| crystal | system | functional | remark | log10 of the uptake rate on W(110) over that on SiO2 (150 °C) | log10 of the uptake rate on W(110) over that on SiO2 (250 °C) | log10 of the uptake rate on W(110) over that on SiO2 (350 °C) |
|---|---|---|---|---|---|---|
| clean tungsten (110) versus OH-terminated amorphous SiO2 (4.1 OH/nm²) | initial uptake of (cyclopentadienyl)tris(dimethylamido)hafnium after the inhibitor iodoethane (100 Pa; a layer with a one-molecule gap in each cell wherever it stays), p_precursor = 10 Pa | transition-state theory on optB88-vdW//r2SCAN+rVV10 (no better than guessing on published processes) | r2SCAN+rVV10 missed its lab check on sticking probabilities; first steps on ideal surfaces, not a film's selectivity; one patch of a glass that a learned potential made; the slab has a lower form; this approach missed its lab check on selectivity; uptake on W(110) is rough | -4.7 | -5.9 | -6.7 |